| Formula | Functional | V-Cl distance to the leaving ligand in the reactant [Å] | Total Wiberg-Mayer bond order to the leaving ligand | Relaxed force constant of the bond that breaks [N/m] | Bader charge on the leaving ligand in the reactant [e] | Electronic dissociation energy to unrelaxed fragments [kJ/mol] |
|---|---|---|---|---|---|---|
| gas-phase reaction V(NtBu)Cl3 → V(NtBu)Cl2 + Cl | PBE0-D3(BJ) | 2.152 | 0.92 | 253 | -0.53 | 369 |